Computed values

As-terminated In0.5Ga0.5As(001)/Al2O3 heterostructure, regular As-As bond with added H (charge +1; 1.4 Å into the In0.5Ga0.5As from the interface; nearest its centre are H at 0.6 Å, As at 1.9 Å and As at 2.3 Å) in a stack; PBEsol on HSE06 geometries (remark: atoms' shifts narrowly missed their lab check; one small model of the interface; the alloy is an ordered stand-in); initial-state As 3d binding-energy shift caused by the defect (mean over 2 atoms 3.4 Å from the defect's centre) 0.28 eV; initial-state In 3d binding-energy shift caused by the defect (one atom 3.5 Å from the defect's centre) 0.19 eV; initial-state Ga 2p binding-energy shift caused by the defect (one atom 3.6 Å from the defect's centre) 0.15 eV; initial-state Al 2p binding-energy shift caused by the defect (one atom 3.8 Å from the defect's centre) 0.17 eV; initial-state O 1s binding-energy shift caused by the defect (one atom 3.9 Å from the defect's centre) 0.27 eV; initial-state In 3d binding-energy shift caused by the defect (one atom 3.9 Å from the defect's centre) 0.16 eV